[r²SCAN] TiTaNbRh (P4mm), (110) surface, 4.5 Å film: avg. NN distance rNN = 2.579 angstrom, film thickness measured between the outermost atomic centers = 2.212 angstrom, shortest nearest-neighbor distance = 2.527 angstrom
[r²SCAN] BaSr4Zn (No. 123), (110)-oriented surface, 8.5 Å slab: avg. NN distance rNN = 3.759 angstrom, film thickness measured between the outermost atomic centers = 6.493 angstrom, shortest nearest-neighbor distance = 3.239 angstrom
[r²SCAN] CaMgIn (No. 62), (001)-oriented surface, 4.4 Å slab: avg. NN distance rNN = 2.977 angstrom, film thickness measured between the outermost atomic centers = 2.879 angstrom, shortest nearest-neighbor distance = 2.887 angstrom
[r²SCAN] Ca3Sc2HfAs6 (No. 12), (010)-oriented surface, 11.8 Å slab: avg. NN distance rNN = 2.690 angstrom, film thickness measured between the outermost atomic centers = 10.60 angstrom, shortest nearest-neighbor distance = 2.568 angstrom
[HSE] BeZn4Se3Te2 (No. 44), (100)-oriented surface, 8.1 Å slab: avg. NN distance rNN = 2.411 angstrom, film thickness measured between the outermost atomic centers = 6.859 angstrom, shortest nearest-neighbor distance = 2.162 angstrom
[GGA-PBEsol] Na2CdGeO4 (No. 82), (100)-oriented surface, 5.1 Å slab: avg. NN distance rNN = 1.918 angstrom, film thickness measured between the outermost atomic centers = 3.590 angstrom, shortest nearest-neighbor distance = 1.759 angstrom
[r²SCAN] Y3IrO (Cmcm), (100) surface, 7.3 Å film: avg. NN distance rNN = 2.405 angstrom, film thickness measured between the outermost atomic centers = 5.625 angstrom, shortest nearest-neighbor distance = 2.264 angstrom
[r²SCAN] Li2MgIn (No. 225), (110)-oriented surface, 14.1 Å slab: avg. NN distance rNN = 2.877 angstrom, film thickness measured between the outermost atomic centers = 12.60 angstrom, shortest nearest-neighbor distance = 2.841 angstrom
[GGA-PBEsol] Au2ZnAt4 (No. 121), (101)-oriented surface, 11.4 Å slab: avg. NN distance rNN = 2.720 angstrom, film thickness measured between the outermost atomic centers = 10.21 angstrom, shortest nearest-neighbor distance = 2.670 angstrom
[r²SCAN] ScHfN (No. 156), (11-20)-oriented surface, 4.8 Å slab: avg. NN distance rNN = 2.083 angstrom, film thickness measured between the outermost atomic centers = 3.229 angstrom, shortest nearest-neighbor distance = 1.997 angstrom
[GGA-PBEsol] RuSn4 (No. 68), (110)-oriented surface, 10.9 Å slab: avg. NN distance rNN = 2.668 angstrom, film thickness measured between the outermost atomic centers = 9.986 angstrom, shortest nearest-neighbor distance = 2.610 angstrom
[r²SCAN+D3(BJ)] RuSe2 (No. 12), sheet, 1 monolayer: avg. NN distance rNN = 2.434 angstrom, height difference Δz between the highest and lowest atoms = 3.493 angstrom, unit-cell edge length a = 7.083 angstrom, b-axis length = 11.43 angstrom
[r²SCAN] Zr4AuAg (No. 123), (101)-oriented surface, 12.5 Å slab: avg. NN distance rNN = 2.968 angstrom, film thickness measured between the outermost atomic centers = 11.23 angstrom, shortest nearest-neighbor distance = 2.913 angstrom
[r²SCAN] NbWB (No. 63), (001)-oriented surface, 4.7 Å slab: avg. NN distance rNN = 2.172 angstrom, film thickness measured between the outermost atomic centers = 3.078 angstrom, shortest nearest-neighbor distance = 1.788 angstrom
[r²SCAN] Sc3NiCu2 (No. 65), (010)-oriented surface, 6.7 Å slab: avg. NN distance rNN = 2.668 angstrom, film thickness measured between the outermost atomic centers = 4.390 angstrom, shortest nearest-neighbor distance = 2.616 angstrom
[r²SCAN] Ba2NiGe (No. 160), (11-20)-oriented surface, 6.4 Å slab: avg. NN distance rNN = 2.773 angstrom, film thickness measured between the outermost atomic centers = 4.752 angstrom, shortest nearest-neighbor distance = 2.329 angstrom
[r²SCAN] NbRuCo (No. 194), (11-20)-oriented surface, 8.4 Å slab: avg. NN distance rNN = 2.457 angstrom, film thickness measured between the outermost atomic centers = 6.272 angstrom, shortest nearest-neighbor distance = 2.362 angstrom
[r²SCAN+D3(BJ)] Sn3S2Se4 (No. 12), sheet, 1 monolayer: avg. NN distance rNN = 2.630 angstrom, height difference Δz between the highest and lowest atoms = 3.249 angstrom, unit-cell edge length a = 3.770 angstrom, b-axis length = 19.54 angstrom
[r²SCAN] Pt8Ag (No. 139), (100)-oriented surface, 5.0 Å slab: avg. NN distance rNN = 2.665 angstrom, film thickness measured between the outermost atomic centers = 3.333 angstrom, shortest nearest-neighbor distance = 2.643 angstrom
[HSE] MgCN2 (I-42d), (110) surface, 6.3 Å film: avg. NN distance rNN = 1.405 angstrom, film thickness measured between the outermost atomic centers = 4.713 angstrom, shortest nearest-neighbor distance = 1.183 angstrom
[r²SCAN] Ag3ZnIn8 (No. 221), (111)-oriented surface, 7.5 Å slab: avg. NN distance rNN = 2.834 angstrom, film thickness measured between the outermost atomic centers = 5.841 angstrom, shortest nearest-neighbor distance = 2.790 angstrom
[GGA-PBEsol] TaCoNi2, (100) film, approx. thickness 7 Å, Ru instead of the outermost Co: avg. NN distance rNN = 2.498 angstrom, height difference Δz between the highest and lowest atoms = 5.641 angstrom, shortest interatomic distance between a substituted site and the remainder of the film = 2.521 angstrom
[r²SCAN] Y3RhPd2InSn2 (No. 38), (110)-oriented surface, 3.6 Å slab: avg. NN distance rNN = 2.702 angstrom, film thickness measured between the outermost atomic centers = 2.337 angstrom, shortest nearest-neighbor distance = 2.634 angstrom
[HSE] RbZnP (P63/mmc), (11-20) surface, 4.1 Å film: avg. NN distance rNN = 2.596 angstrom, film thickness measured between the outermost atomic centers = 3.961 angstrom, shortest nearest-neighbor distance = 2.217 angstrom
[r²SCAN] YTi2Ga2 (No. 139), (100)-oriented surface, 6.0 Å slab: avg. NN distance rNN = 2.647 angstrom, film thickness measured between the outermost atomic centers = 3.946 angstrom, shortest nearest-neighbor distance = 2.461 angstrom
[r²SCAN] ordered In0.8Ga0.2As (No. 82), (100)-oriented surface, 9.5 Å slab: avg. NN distance rNN = 2.616 angstrom, film thickness measured between the outermost atomic centers = 8.226 angstrom, shortest nearest-neighbor distance = 2.492 angstrom
[r²SCAN] ordered Cd0.8Hg0.2Se (No. 160), (11-20)-oriented surface, 4.3 Å slab: avg. NN distance rNN = 2.581 angstrom, film thickness measured between the outermost atomic centers = 2.680 angstrom, shortest nearest-neighbor distance = 2.580 angstrom
[r²SCAN] CoPtNi2 (I-4m2), (100) surface, 5.4 Å film: avg. NN distance rNN = 2.518 angstrom, film thickness measured between the outermost atomic centers = 3.623 angstrom, shortest nearest-neighbor distance = 2.498 angstrom
[r²SCAN] Ca6AuSb2 (No. 189), (10-10)-oriented surface, 7.1 Å slab: avg. NN distance rNN = 3.089 angstrom, film thickness measured between the outermost atomic centers = 5.670 angstrom, shortest nearest-neighbor distance = 3.052 angstrom
[r²SCAN] ScZrZn2 (No. 225), (110)-oriented surface, 11.6 Å slab: avg. NN distance rNN = 2.829 angstrom, film thickness measured between the outermost atomic centers = 9.612 angstrom, shortest nearest-neighbor distance = 2.793 angstrom
[r²SCAN] Sr6MgAg (No. 139), (100)-oriented surface, 14.3 Å slab: avg. NN distance rNN = 3.597 angstrom, film thickness measured between the outermost atomic centers = 11.81 angstrom, shortest nearest-neighbor distance = 3.177 angstrom
[r²SCAN] MgRh2Ni (No. 119), (100)-oriented surface, 3.7 Å slab: avg. NN distance rNN = 2.499 angstrom, film thickness measured between the outermost atomic centers = 2.860 angstrom, shortest nearest-neighbor distance = 2.444 angstrom